ωB97M-V//ωB97X-D3(BJ) predicts that gaseous Te(NH2)(OtBu) (name: amido(tert-butoxo)tellurium) has a Te 5p share of the extra electron's orbital in the relaxed anion of 58 %, a O 2p share of the extra electron's orbital in the relaxed anion of 17 %, a N 2p share of the extra electron's orbital in the relaxed anion of 17 % and a root-mean-square radius of the extra electron's orbital in the relaxed anion of 2.0 Å.